According to DFT-r2SCAN, a Zn atom (bonded to 4 O; 3.15 Å from the defect) at interstitial H (charge -1; as H on metal; nearest metals In at 1.9 Å, In at 1.9 Å, In at 3.1 Å, Zn at 3.1 Å and Zn at 3.2 Å) in amorphous In-Zn-O with In:Zn = 1:2 (remark: such values missed their lab check; a learned potential made the glass; usually not the lowest form at this charge) has a ⁶⁷Zn quadrupolar coupling constant C_Q of 16.8 MHz and an asymmetry ηQ of the quadrupole coupling tensor of 0.74.
According to PBEsol on HSE06 geometries, interstitial Ni in monoclinic HfO2 in P21/c (charge +1, spin 1/2, about Ci symmetry, nucleus: O with 1 Ni at 1.99 Å and 3 Hf at 2.11 to 2.16 Å, 1.99 Å from the atom with the most spin, mean of 2 alike) has an isotropic part of the ¹⁷O hyperfine tensor of -33.8 MHz, a ¹⁷O anisotropic hfi parameter (A∥ − a)/2 of -9.76 MHz, a ¹⁷O NQCC of 2.21 MHz and a Voronoi spin population of the atom of 0.055 electrons.
At the DFT-HSE06 level, near-interfacial V_O defect containing 2 added H atoms, a-Al2O3 on a-InGaZn4O7 (6.4 Å from interface 1 on the amorphous InGaZn4O7 side) (remark: one site in one model; shallow levels aren't counted; the passivant doesn't stay bonded at the defect; a nearby site is lower; a lower state of another sort isn't counted; includes a wider rearrangement of the stack) shows a q(EF = E_VBM), a-InGaZn4O7 of 4 e and a defect charge state with the Fermi level at the conduction band edge of amorphous InGaZn4O7 of 2 e.
According to r²SCAN+rVV10, the band of the Al-N stretch of N bonded to Al and two C (mixed with the motion of the slab's own bonds; one mode per cell) at the reacting site after the step SiMe3(NMe2) → SiMe3* + NMe2* on bare AlN(10-10) (cell area 0.9 nm²) (remark: not checked against measurements; the product may have lower forms) has an infrared intensity per cell for polarization perpendicular to the surface of 3.1 km/mol.
At the transition-state theory on rev-vdW-DF2//r²SCAN+rVV10 level, the reaction Ru(dmbd)(CO)3 → Ru(dmbd)(CO)2* + CO (Ru(dmbd)(CO)3 = tricarbonyl(2,3-dimethylbutadiene)ruthenium) at a full inhibitor layer of acetic acid (bound by AcOH + NH2* → C2H3O2* + NH3; 4.3 per nm²) on amorphous Si3N4, surface groups: 4.3 NH2/nm² + 4.3 NH/nm² (1.16 nm² slab cell, gas phase at 10 Pa) (remark: not checked against measurements; a spectator ligand has slipped on or left its metal; its edge-sharing tetrahedra may be unusually reactive; one patch of a glass that a learned potential made; the slab has a lower form; with estimated vibrations) shows a common logarithm of the forward reaction rate coefficient (per second, from the adsorbed state) at 250 °C of -12.8.
At the r²SCAN ΔSCF on r²SCAN+rVV10 geometries level, a C atom (in CO; bonded to O, and to 3 W of the surface) of the adsorbed product of the step W(CO)6 → W(CO)5* + CO* on clean W(110) (surface coverage 0.88 nm⁻²) (remark: its lab check passed, but had no case like this; the product may have lower forms) shows an EB(C 1s) (EF = 0, calibrated to one experimental line) of 284.62 eV.
According to DFT-r2SCAN, a silver-for-copper substitution in Al2Cu in I4/mcm, tetragonal (remark: not checked against measurements) has a ΔEf relative to the most stable Ag site (Cu-rich limit set by E_f = 0 for a native defect) of 0.85 eV, a ΔEf relative to the most stable Ag site (Al-rich limit set by E_f = 0 for a native defect) of 0.00 eV and an E_f − E_f,min for Ag sites at mid-range chemical potentials of 0.18 eV.
At the HSE06-D3(BJ)//r²SCAN+rVV10 level, the reaction AsH3(g) → AsH2* + H* (dissociative adsorption; AsH2 goes to the Si atom and H to the Ge atom) at the two atoms of one dimer (bare Si and bare Ge) on clean silicon (001) surface with a 2×1 reconstruction (2.36 nm² surface cell) (remark: not checked against measurements) shows an E_ads of the unreacted molecule (negative = bound) of -1.26 eV and a ΔE_rxn from the separated reactants to the product of -2.18 eV.